We ran r2SCAN+U+rVV10 on monoclinic Mn(H2PO4)2·2H2O (space group P2_1/c) and found that its elastic constant (C11) is 68.4 GPa, its elastic constant (C12) is 38.0 GPa, its elastic constant (C13) is 31.2 GPa, its elastic constant (C22) is 99.2 GPa, its elastic constant (C23) is 49.0 GPa and its elastic constant (C33) is 84.5 GPa.